Compound  Symmetry  System  Method  Remark  Result
Y3Ag2Al  P-3m1  -  r2SCAN  -  unit-cell edge length a 5.115 angstrom; unit-cell parameter c 6.317 angstrom
ordered Ta0.5Nb0.5W0.5Mo0.5  -  (110)-cut slab, about 9 Å thick  HSE06  -  computed E_gap 0.00 eV
GdOs2  P63/mmc  (10-10) surface, 9.1 Å film  MACE-MPA-0 (machine-learned potential)  -  γ_surf 1.83 J/m2
TiVO4  Pmma  (100) surface, 5.7 Å film  r2SCAN  doubtful: the result may have an error that comes from the set-up or the analysis  largest on-site spin moment 0.964 μB
monoclinic Rh-Co-Ni compound Rh4CoNi5  C2/m  (100) face, 19.1 Å film  HSE06  -  largest on-site spin moment 2.361 μB
hexagonal titanium niobium silicide (TiNbSi)  P-62m  (10-10) face, 5.9 Å film  HISS+SOC  -  work function Φ 3.91 eV
Na2AgPbCl6  R3  neutral Cl vacancy (site 1 of 2), 30-atom cell, from the pure elements  PET-MAD-S 1.6 (machine-learned potential)  -  E_f 0.80 eV
orthorhombic Ag2BaSe2SiTe2  Fmm2  bromine-for-selenium substitution (Br_Se), 1 in 8  MACE-MPA-0 (machine-learned potential)  -  ΔE_sub -0.03 eV
tetragonal As4BeGe2Zn  I-4  (100) face, 8.3 Å film  HISS  -  IP 5.52 eV
NbAu5  P2/m  -  LDA  -  D(E) averaged from about 0.4 eV below to about 0.4 eV above E_F 0.774 states/eV per atom
trigonal Al3Ca3O14Si2Ta  P321  neutral calcium-site vacancy (V_Ca), 46-atom cell  r2SCAN  -  computed widest DOS gap near the Fermi level E_F 4.474 eV; computed energy gap between occupied and unoccupied states 0.000 eV
ScIrAu2  P4/mmm  -  r2SCAN  -  D(E) averaged from about 0.4 eV below to about 0.4 eV above E_F 0.185 states/eV per atom
hexagonal lanthanum copper zinc silicide (La2CuZnSi2)  P-6m2  neutral silicon-site vacancy (V_Si) (next to 3 Zn), 24-atom cell, from the pure elements  HSE06  doubtful: it includes the strain energy of another functional's geometry  E_f 2.47 eV
La2H2Cl3I  P3m1  neutral F interstitial, 32-atom cell  r²SCAN+D3(BJ)  -  largest displacement magnitude among host-lattice atoms 1.082 angstrom
tetragonal LaO2TeY  I4mm  (100) face, 8.0 Å film  rVV10  -  CBM depth below vacuum 1.83 eV
Ba2AlGa3O8  P3  -  LAK  doubtful: it includes the strain energy of another functional's geometry  mixing energy relative to BaAl2O4 and BaGa2O4 in the P6322 structure 2.355 meV atom⁻¹